Relaxed structures from a DFT study of CH3CH2O adsorbed on Ru(0001) precovered with 3.1 Me-amd per nm²

They can include metastable forms and reference structures, such as a clean host or a free molecule. Learned potentials proposed many of the starting structures, and made any amorphous part.

A slab (C22H50N10ORu100), relaxed in rev-vdW-DF2 with the first 50 atoms held:
183
Lattice="13.5531 0 0 -6.7765 11.7373 0 0 0 25" pbc="T T F"
Ru 0 1.565 6
Ru 2.711 1.565 6
Ru 5.421 1.565 6
Ru 8.132 1.565 6
Ru 10.842 1.565 6
Ru -1.355 3.912 6
Ru 1.355 3.912 6
Ru 4.066 3.912 6
Ru 6.777 3.912 6
Ru 9.487 3.912 6
Ru -2.711 6.26 6
Ru 0 6.26 6
Ru 2.711 6.26 6
Ru 5.421 6.26 6
Ru 8.132 6.26 6
Ru -4.066 8.607 6
Ru -1.355 8.607 6
Ru 1.355 8.607 6
Ru 4.066 8.607 6
Ru 6.776 8.607 6
Ru -5.421 10.955 6
Ru -2.711 10.955 6
Ru 0 10.955 6
Ru 2.711 10.955 6
Ru 5.421 10.955 6
Ru 1.355 0.782 8.138
Ru 4.066 0.782 8.138
Ru 6.777 0.782 8.138
Ru 9.487 0.782 8.138
Ru 12.198 0.782 8.138
Ru 0 3.13 8.138
Ru 2.711 3.13 8.138
Ru 5.421 3.13 8.138
Ru 8.132 3.13 8.138
Ru 10.843 3.13 8.138
Ru -1.355 5.477 8.138
Ru 1.355 5.477 8.138
Ru 4.066 5.477 8.138
Ru 6.777 5.477 8.138
Ru 9.487 5.477 8.138
Ru -2.711 7.825 8.138
Ru 0 7.825 8.138
Ru 2.711 7.825 8.138
Ru 5.421 7.825 8.138
Ru 8.132 7.825 8.138
Ru -4.066 10.172 8.138
Ru -1.355 10.172 8.138
Ru 1.355 10.172 8.138
Ru 4.066 10.172 8.138
Ru 6.777 10.172 8.138
Ru 5.42 1.565 10.249
Ru -0.009 1.569 10.26
Ru 2.711 1.555 10.275
Ru 8.142 1.556 10.278
Ru 10.832 1.568 10.283
Ru -1.362 3.919 10.27
Ru 1.351 3.914 10.262
Ru 4.061 3.932 10.28
Ru 6.77 3.916 10.265
Ru 9.493 3.912 10.263
Ru 2.703 6.249 10.269
Ru -2.709 6.266 10.263
Ru 0.004 6.266 10.286
Ru 5.421 6.264 10.271
Ru 8.139 6.269 10.27
Ru -4.067 8.622 10.296
Ru -1.35 8.607 10.269
Ru 1.341 8.609 10.287
Ru 4.082 8.614 10.274
Ru 6.777 8.605 10.307
Ru -5.433 10.945 10.295
Ru -2.724 10.953 10.291
Ru 0.002 10.957 10.268
Ru 2.71 10.956 10.275
Ru 5.426 10.957 10.269
Ru 4.132 0.807 12.336
Ru 6.769 0.781 12.321
Ru 12.2 0.775 12.294
Ru -0.004 3.133 12.292
Ru 2.68 3.139 12.298
Ru 5.413 3.099 12.313
Ru 8.138 3.134 12.288
Ru -1.394 5.489 12.311
Ru 9.514 5.482 12.3
Ru -2.689 7.823 12.315
Ru 2.709 7.871 12.288
Ru -1.328 10.152 12.308
Ru 1.36 10.174 12.323
Ru 4.048 10.168 12.306
Ru 1.319 0.795 12.355
Ru 9.506 0.781 12.418
Ru 10.838 3.133 12.415
Ru 6.783 5.429 12.351
Ru 1.348 5.462 12.396
Ru 4.083 5.511 12.365
Ru 0.011 7.809 12.441
Ru 5.398 7.76 12.374
Ru 8.166 7.832 12.406
Ru 6.733 10.124 12.424
Ru -4.05 10.248 12.419
O 5.262 1.764 13.983
N 4.77 6.616 14.272
N 1.298 0.814 14.419
N 6.614 5.22 14.416
H 3.049 7.87 14.393
N 9.583 0.984 14.512
N 10.768 2.991 14.517
H 2.272 3.658 14.531
N 1.251 5.488 14.486
N 0.253 7.591 14.536
N 8.139 7.983 14.5
N 6.585 9.717 14.509
N -3.969 10.81 14.494
H 0.315 2.663 14.559
H 7.321 3.256 14.581
H -1.967 4.915 14.649
H 9.578 6.472 14.613
H 5.011 11.088 14.615
H -2.688 9.181 14.673
H -0.296 9.589 14.726
H 1.366 11.221 14.663
H -0.714 1.271 14.86
H 8.528 4.505 14.928
C 0.304 1.66 15.037
C 5.656 5.878 15.031
C 2.101 0.017 15.127
C 7.47 4.246 15.07
C 3.792 7.374 15.055
C 10.223 1.956 15.174
C 1.942 4.448 15.233
C 0.725 6.513 15.172
C 7.361 8.841 15.163
C -2.967 10.076 15.248
C 4.833 2.165 15.286
C -2.198 4.065 15.314
C 8.996 7.114 15.296
C 5.647 10.505 15.302
C 2.147 11.677 15.292
H 3.766 1.91 15.396
H 4.91 3.264 15.357
C -0.066 8.737 15.379
H -2.049 10.673 15.38
H 4.269 8.192 15.62
H 2.843 10.868 15.585
H 2.856 4.826 15.727
H -1.25 3.77 15.804
H 3.221 6.748 15.755
H -3.828 7.672 15.91
H 4.975 9.881 15.917
H 1.314 3.962 15.999
H 8.421 6.462 15.975
H -0.938 8.556 16.033
H 0.789 9.028 16.02
H 6.15 11.216 15.98
H 0.436 1.8 16.125
H 7.269 4.11 16.145
H 10.665 4.437 16.097
H 8.43 0.329 16.199
H -3.313 9.743 16.242
H 5.613 0.416 16.321
H 6.721 1.802 16.287
C 5.666 1.513 16.378
C 5.476 5.815 16.532
C 2.218 0.223 16.628
C 10.348 1.873 16.683
C 0.654 6.48 16.685
C 7.391 8.804 16.679
H 4.678 5.104 16.806
H 2.188 1.292 16.877
H 5.188 6.79 16.941
H 10.418 0.83 17.015
H 11.241 2.4 17.039
H 6.392 5.495 17.039
H -0.354 6.764 17.024
H -5.158 9.072 17.043
H -3.62 11.562 17.024
H 0.882 5.492 17.094
H 1.355 7.201 17.139
H 7.192 7.792 17.056
H 6.673 9.486 17.14
H 9.476 2.324 17.19
H -5.386 11.475 17.17
H 5.302 1.826 17.371

A slab (C22H50N10ORu100), relaxed in rev-vdW-DF2 with the first 50 atoms held:
183
Lattice="13.5531 0 0 -6.7765 11.7373 0 0 0 25" pbc="T T F"
Ru 0 1.565 6
Ru 2.711 1.565 6
Ru 5.421 1.565 6
Ru 8.132 1.565 6
Ru 10.842 1.565 6
Ru -1.355 3.912 6
Ru 1.355 3.912 6
Ru 4.066 3.912 6
Ru 6.777 3.912 6
Ru 9.487 3.912 6
Ru -2.711 6.26 6
Ru 0 6.26 6
Ru 2.711 6.26 6
Ru 5.421 6.26 6
Ru 8.132 6.26 6
Ru -4.066 8.607 6
Ru -1.355 8.607 6
Ru 1.355 8.607 6
Ru 4.066 8.607 6
Ru 6.776 8.607 6
Ru -5.421 10.955 6
Ru -2.711 10.955 6
Ru 0 10.955 6
Ru 2.711 10.955 6
Ru 5.421 10.955 6
Ru 1.355 0.782 8.138
Ru 4.066 0.782 8.138
Ru 6.777 0.782 8.138
Ru 9.487 0.782 8.138
Ru 12.198 0.782 8.138
Ru 0 3.13 8.138
Ru 2.711 3.13 8.138
Ru 5.421 3.13 8.138
Ru 8.132 3.13 8.138
Ru 10.843 3.13 8.138
Ru -1.355 5.477 8.138
Ru 1.355 5.477 8.138
Ru 4.066 5.477 8.138
Ru 6.777 5.477 8.138
Ru 9.487 5.477 8.138
Ru -2.711 7.825 8.138
Ru 0 7.825 8.138
Ru 2.711 7.825 8.138
Ru 5.421 7.825 8.138
Ru 8.132 7.825 8.138
Ru -4.066 10.172 8.138
Ru -1.355 10.172 8.138
Ru 1.355 10.172 8.138
Ru 4.066 10.172 8.138
Ru 6.777 10.172 8.138
Ru -2.711 10.957 10.246
Ru 0.003 1.55 10.273
Ru 2.708 1.577 10.289
Ru 5.415 1.575 10.268
Ru 8.132 1.556 10.265
Ru 10.838 1.569 10.276
Ru -1.369 3.931 10.271
Ru 1.37 3.913 10.268
Ru 4.064 3.919 10.274
Ru 6.763 3.917 10.259
Ru 9.503 3.919 10.266
Ru -2.717 6.245 10.269
Ru 0.006 6.262 10.272
Ru 2.713 6.259 10.294
Ru 5.424 6.254 10.296
Ru 8.135 6.264 10.277
Ru -4.077 8.617 10.27
Ru -1.337 8.618 10.283
Ru 1.353 8.605 10.285
Ru 4.066 8.599 10.271
Ru 6.774 8.614 10.281
Ru 0.002 10.944 10.263
Ru 2.702 10.949 10.267
Ru -5.424 10.964 10.277
Ru 5.422 10.969 10.279
Ru 4.101 0.758 12.346
Ru 6.792 0.799 12.295
Ru 0.032 3.138 12.278
Ru 2.749 3.12 12.325
Ru 5.414 3.113 12.319
Ru 8.115 3.095 12.28
Ru -2.732 7.842 12.279
Ru 5.442 7.829 12.308
Ru -4.067 10.165 12.289
Ru 1.333 10.172 12.319
Ru 4.035 10.17 12.296
Ru 1.356 0.772 12.412
Ru 9.473 0.758 12.412
Ru 12.142 0.823 12.355
Ru 10.87 3.108 12.363
Ru 1.34 5.442 12.388
Ru -1.354 5.526 12.36
Ru 4.096 5.497 12.409
Ru 6.842 5.47 12.361
Ru 9.455 5.459 12.367
Ru -0.015 7.795 12.368
Ru 2.731 7.833 12.402
Ru 8.142 7.827 12.398
Ru -1.378 10.227 12.366
Ru 6.736 10.214 12.383
O -2.243 11.306 14.087
N 11.588 2.082 14.206
N 8.213 5.34 14.237
N -0.759 6.753 14.202
H -2.347 8.185 14.24
H 0.041 2.812 14.251
H 7.916 3.217 14.309
H 4.724 9.409 14.394
N 6.428 10.627 14.429
N 1.329 0.484 14.512
N 9.645 0.876 14.51
N 1.07 5.362 14.481
N 4.285 5.887 14.477
N 8.371 7.64 14.489
N 2.871 7.732 14.491
H 6.271 0.55 14.635
H 2.974 1.744 14.75
H 2.597 3.964 14.712
H 5.382 4.116 14.662
H 1.275 9.051 14.672
H -4.74 9.672 14.668
H 1.285 11.324 14.846
C -0.878 2.768 14.891
C 8.278 4.062 14.949
C -1.846 7.432 14.904
C 10.617 1.585 15.036
C 0.068 6.018 15.018
C 8.386 6.444 15.039
C 5.354 0.13 15.1
C 3.699 6.903 15.128
C 5.388 9.898 15.134
C -6.339 11.444 15.136
H -1.15 3.795 15.18
H 9.306 3.823 15.263
C 1.849 4.478 15.332
C 5.082 4.974 15.285
H -2.608 6.727 15.27
C 2.091 8.655 15.298
C -4.839 8.791 15.316
C 8.653 0.317 15.408
C 2.29 1.154 15.374
H 4.837 0.992 15.561
H 6.001 5.452 15.661
H -1.48 8.056 15.737
H 2.685 9.514 15.654
H -0.507 10.007 15.701
H 7.964 1.095 15.787
H -0.522 2.21 15.773
H 1.214 3.717 15.81
H 7.604 4.022 15.825
H -3.877 8.659 15.839
H 5.8 9.082 15.761
H 4.756 10.551 15.764
H 2.888 0.427 15.949
H 1.807 1.834 16.1
H 2.379 5.016 16.131
H 7.938 8.995 16.07
H 4.518 4.579 16.153
H 1.637 8.164 16.179
C -1.081 10.829 16.154
H 2.334 11.545 16.276
C 10.662 1.868 16.521
C -0.229 5.967 16.499
C 8.612 6.247 16.521
C 3.997 7.112 16.601
H -2.004 10.41 16.588
H 11.128 2.84 16.731
H 9.427 5.529 16.706
H -1.27 5.654 16.681
C -6.393 11.461 16.651
H 5.059 6.925 16.808
H 3.767 8.134 16.918
H 0.199 0.738 17.041
H 9.654 1.878 16.952
H 0.432 5.279 17.031
H 7.713 5.83 17.003
H -0.118 6.964 16.955
H 8.858 7.183 17.03
H -0.486 11.273 16.969
H 11.245 1.102 17.062
H 6.393 10.796 17.055
H -5.422 11.148 17.067
H 3.421 6.426 17.247

A slab (C22H50N10ORu100), relaxed in rev-vdW-DF2 with the first 50 atoms held:
183
Lattice="13.5531 0 0 -6.7765 11.7373 0 0 0 25" pbc="T T F"
Ru 0 1.565 6
Ru 2.711 1.565 6
Ru 5.421 1.565 6
Ru 8.132 1.565 6
Ru 10.842 1.565 6
Ru -1.355 3.912 6
Ru 1.355 3.912 6
Ru 4.066 3.912 6
Ru 6.777 3.912 6
Ru 9.487 3.912 6
Ru -2.711 6.26 6
Ru 0 6.26 6
Ru 2.711 6.26 6
Ru 5.421 6.26 6
Ru 8.132 6.26 6
Ru -4.066 8.607 6
Ru -1.355 8.607 6
Ru 1.355 8.607 6
Ru 4.066 8.607 6
Ru 6.776 8.607 6
Ru -5.421 10.955 6
Ru -2.711 10.955 6
Ru 0 10.955 6
Ru 2.711 10.955 6
Ru 5.421 10.955 6
Ru 1.355 0.782 8.138
Ru 4.066 0.782 8.138
Ru 6.777 0.782 8.138
Ru 9.487 0.782 8.138
Ru 12.198 0.782 8.138
Ru 0 3.13 8.138
Ru 2.711 3.13 8.138
Ru 5.421 3.13 8.138
Ru 8.132 3.13 8.138
Ru 10.843 3.13 8.138
Ru -1.355 5.477 8.138
Ru 1.355 5.477 8.138
Ru 4.066 5.477 8.138
Ru 6.777 5.477 8.138
Ru 9.487 5.477 8.138
Ru -2.711 7.825 8.138
Ru 0 7.825 8.138
Ru 2.711 7.825 8.138
Ru 5.421 7.825 8.138
Ru 8.132 7.825 8.138
Ru -4.066 10.172 8.138
Ru -1.355 10.172 8.138
Ru 1.355 10.172 8.138
Ru 4.066 10.172 8.138
Ru 6.777 10.172 8.138
Ru -0.004 1.563 10.272
Ru 2.705 1.57 10.278
Ru 5.413 1.569 10.251
Ru 8.13 1.553 10.267
Ru 10.856 1.571 10.293
Ru -1.349 3.904 10.263
Ru 1.357 3.916 10.29
Ru 4.054 3.916 10.273
Ru 6.767 3.917 10.267
Ru 9.484 3.915 10.27
Ru -2.725 6.266 10.271
Ru 0.007 6.261 10.279
Ru 2.701 6.252 10.269
Ru 5.423 6.263 10.278
Ru 8.131 6.252 10.293
Ru -4.072 8.613 10.259
Ru -1.352 8.617 10.283
Ru 1.348 8.613 10.269
Ru 4.065 8.611 10.267
Ru 6.79 8.606 10.292
Ru -2.709 10.945 10.281
Ru -0.008 10.945 10.28
Ru -5.426 10.955 10.277
Ru 2.707 10.958 10.271
Ru 5.44 10.962 10.287
Ru 1.375 0.78 12.319
Ru 4.046 0.787 12.311
Ru 6.749 0.801 12.296
Ru 9.481 0.788 12.303
Ru -0.016 3.121 12.321
Ru 5.408 3.11 12.3
Ru -1.336 5.507 12.294
Ru 4.074 5.478 12.302
Ru -2.691 7.844 12.309
Ru -0.013 7.807 12.319
Ru 2.687 7.83 12.294
Ru -4.056 10.186 12.312
Ru 4.042 10.17 12.291
Ru 12.194 0.796 12.401
Ru 2.707 3.145 12.423
Ru 8.115 3.08 12.36
Ru 10.832 3.171 12.355
Ru 9.512 5.409 12.366
Ru 1.357 5.474 12.421
Ru 6.757 5.476 12.391
Ru 8.174 7.767 12.38
Ru 5.396 7.864 12.354
Ru 6.808 10.14 12.411
Ru -1.341 10.182 12.436
Ru 1.354 10.182 12.401
N 10.085 4.408 14.287
O 11.87 0.556 14.361
N 8.321 2.903 14.431
H -1.841 5.764 14.37
N 8.339 7.36 14.425
N 5.184 8.194 14.415
N 2.684 3.389 14.521
N 1.438 5.358 14.521
N 6.826 5.61 14.483
N 6.689 9.95 14.51
N 1.253 10.241 14.493
N -1.066 10.436 14.524
H 6.782 1.487 14.589
H 4.027 1.796 14.637
H -0.352 3.071 14.649
H 5.697 3.862 14.637
H 4.154 6.382 14.579
H 0.467 7.216 14.632
H 3.109 7.81 14.563
H -3.183 7.878 14.639
H 3.349 10.242 14.575
H -3.069 10.999 14.696
H -5.533 11.546 14.71
C 4.089 7.424 14.945
H -4.326 9.198 14.884
C 9.242 3.627 15.04
C -2.473 5.158 15.058
C 7.566 6.521 15.119
C -4.18 8.129 15.077
C 5.806 9.154 15.115
C 7.607 1.894 15.204
H 10.978 2.217 15.172
C 2.064 4.375 15.183
C 0.103 10.33 15.169
C 3.372 2.373 15.31
C 6.033 4.691 15.284
C 0.827 6.425 15.313
C 2.489 10.26 15.263
C 11.825 1.537 15.356
C -2.223 10.757 15.355
C -6.134 10.885 15.356
H 8.277 1.062 15.474
C -0.464 2.377 15.51
H 0.441 1.76 15.556
H -1.799 4.506 15.632
H 5.125 5.155 15.708
H -2.939 5.891 15.739
H 2.667 1.658 15.778
H -0.045 6.074 15.895
H 2.582 9.396 15.943
H 2.599 11.182 15.866
H 1.539 6.896 16.015
H 4.02 7.395 16.048
H -2.523 9.917 16.008
H -5.436 10.37 16.044
H 6.75 11.51 15.96
H -2.037 11.636 16
H 7.156 2.291 16.131
H 4.01 2.803 16.104
H 6.602 4.259 16.122
H -4.099 7.96 16.166
H 11.618 1.021 16.325
H -0.519 2.987 16.43
C 9.367 3.526 16.546
C 7.499 6.623 16.632
C 5.514 9.391 16.581
C 2.089 4.383 16.699
C 0.109 10.336 16.685
H 4.967 10.342 16.694
H 9.599 2.492 16.843
H 8.41 3.779 17.027
H 10.139 4.176 16.963
H 6.503 6.338 16.993
H 7.69 7.647 16.967
H 4.919 8.597 17.041
H 2.086 3.366 17.106
H 1.225 4.912 17.115
H 2.998 4.888 17.074
H 8.232 5.969 17.131
H -0.74 9.764 17.081
H 1.027 9.904 17.094
H 0.019 11.363 17.081
H 6.443 9.49 17.158

A slab (C22H50N10ORu100), relaxed in rev-vdW-DF2 with the first 50 atoms held:
183
Lattice="13.5531 0 0 -6.7765 11.7373 0 0 0 25" pbc="T T F"
Ru 0 1.565 6
Ru 2.711 1.565 6
Ru 5.421 1.565 6
Ru 8.132 1.565 6
Ru 10.842 1.565 6
Ru -1.355 3.912 6
Ru 1.355 3.912 6
Ru 4.066 3.912 6
Ru 6.777 3.912 6
Ru 9.487 3.912 6
Ru -2.711 6.26 6
Ru 0 6.26 6
Ru 2.711 6.26 6
Ru 5.421 6.26 6
Ru 8.132 6.26 6
Ru -4.066 8.607 6
Ru -1.355 8.607 6
Ru 1.355 8.607 6
Ru 4.066 8.607 6
Ru 6.776 8.607 6
Ru -5.421 10.955 6
Ru -2.711 10.955 6
Ru 0 10.955 6
Ru 2.711 10.955 6
Ru 5.421 10.955 6
Ru 1.355 0.782 8.138
Ru 4.066 0.782 8.138
Ru 6.777 0.782 8.138
Ru 9.487 0.782 8.138
Ru 12.198 0.782 8.138
Ru 0 3.13 8.138
Ru 2.711 3.13 8.138
Ru 5.421 3.13 8.138
Ru 8.132 3.13 8.138
Ru 10.843 3.13 8.138
Ru -1.355 5.477 8.138
Ru 1.355 5.477 8.138
Ru 4.066 5.477 8.138
Ru 6.777 5.477 8.138
Ru 9.487 5.477 8.138
Ru -2.711 7.825 8.138
Ru 0 7.825 8.138
Ru 2.711 7.825 8.138
Ru 5.421 7.825 8.138
Ru 8.132 7.825 8.138
Ru -4.066 10.172 8.138
Ru -1.355 10.172 8.138
Ru 1.355 10.172 8.138
Ru 4.066 10.172 8.138
Ru 6.777 10.172 8.138
Ru -0.002 1.562 10.233
Ru 2.72 1.571 10.272
Ru 5.424 1.572 10.266
Ru 8.134 1.577 10.266
Ru 10.843 1.561 10.286
Ru -1.349 3.898 10.292
Ru 1.347 3.904 10.283
Ru 4.074 3.915 10.28
Ru 6.773 3.919 10.314
Ru 9.489 3.905 10.268
Ru -2.715 6.265 10.257
Ru 0.014 6.264 10.262
Ru 2.707 6.253 10.261
Ru 5.431 6.269 10.296
Ru 8.122 6.264 10.279
Ru -4.054 8.605 10.284
Ru -1.35 8.604 10.271
Ru 1.341 8.606 10.281
Ru 4.065 8.606 10.281
Ru 6.785 8.589 10.268
Ru 2.714 10.942 10.277
Ru -5.396 10.954 10.269
Ru -2.709 10.953 10.272
Ru 0.007 10.959 10.261
Ru 5.401 10.974 10.271
Ru 1.374 0.777 12.328
Ru 4.064 0.759 12.308
Ru 6.785 0.764 12.292
Ru 12.237 0.791 12.338
Ru -1.336 5.433 12.289
Ru 1.34 5.478 12.305
Ru 4.05 5.495 12.308
Ru 9.508 5.494 12.283
Ru -4.07 10.2 12.315
Ru 1.337 10.174 12.31
Ru 6.816 10.176 12.268
Ru 9.468 0.752 12.382
Ru -0.004 3.106 12.353
Ru 5.39 3.09 12.4
Ru 8.189 3.142 12.357
Ru 10.785 3.149 12.383
Ru 2.734 3.172 12.389
Ru 6.763 5.534 12.415
Ru -2.651 7.813 12.352
Ru -0.052 7.816 12.379
Ru 2.7 7.815 12.393
Ru 8.166 7.828 12.399
Ru 5.377 7.878 12.367
Ru 4.086 10.139 12.353
Ru -1.361 10.189 12.396
O 0.122 1.437 13.903
N 4.807 9.126 14.232
N 9.5 3.156 14.258
H 9.54 5.294 14.346
N -1.358 7.72 14.272
H 6.734 10.073 14.283
H -1.545 5.592 14.355
N 9.357 0.859 14.474
N 5.098 2.683 14.46
N 2.888 3.359 14.488
H 4.64 5.223 14.523
N 6.555 6.072 14.466
N 8.19 7.715 14.489
N 2.835 7.959 14.482
N -1.467 10.023 14.48
H 6.844 1.531 14.636
H 1.2 4.585 14.568
H -3.99 9.283 14.619
H 2.18 10.559 14.631
H 4.843 0.298 14.698
H 1.136 6.823 14.741
C 5.858 9.846 14.94
C 9.498 4.405 15.016
C -1.424 6.471 15.031
C 3.833 8.604 15.044
C 9.43 2.037 15.055
C 3.973 2.92 15.139
C 7.38 6.884 15.143
C -1.362 8.846 15.059
C 6.31 2.338 15.175
H 6.987 3.209 15.177
C 5.413 5.584 15.225
C 0.378 1.182 15.282
C 1.905 4.103 15.269
C 1.771 7.481 15.341
C -4.514 8.582 15.288
H 5.491 10.807 15.332
C -1.709 11.17 15.336
C 2.359 11.42 15.296
H 0.508 0.096 15.424
H 1.346 1.64 15.537
H 8.579 4.526 15.615
H -0.522 6.265 15.632
H 10.378 4.489 15.677
H -2.302 6.453 15.7
H 1.154 8.323 15.701
H 11.854 1.214 15.831
H 4.953 6.377 15.835
H -3.752 8.011 15.845
H 6.301 9.255 15.758
H 1.292 3.483 15.945
H 5.671 4.743 15.889
H 2.388 4.887 15.875
H 3.238 11.195 15.924
H -0.896 2.794 15.954
H -5.09 9.18 16.021
H -2.577 11.005 16.002
H -0.832 11.417 15.961
H 1.477 11.531 15.955
C -0.763 1.713 16.124
H 6.148 2.007 16.214
H 2.148 6.924 16.217
C 3.86 8.776 16.549
C 9.402 2.187 16.558
C 3.909 2.703 16.639
C -1.261 8.775 16.568
C 7.407 6.848 16.66
H 4.304 1.712 16.901
H 8.461 2.651 16.896
H 10.218 2.837 16.902
H -0.938 7.796 16.931
H 2.865 9.061 16.918
H -0.544 9.528 16.931
H 4.572 9.536 16.881
H 2.878 2.752 17.003
H 6.956 5.928 17.05
H 8.443 6.897 17.022
H -2.227 9.01 17.045
H 9.506 1.224 17.066
H 6.872 7.701 17.113
H 4.123 7.83 17.052
H -0.582 1.536 17.197
H 4.498 3.449 17.198
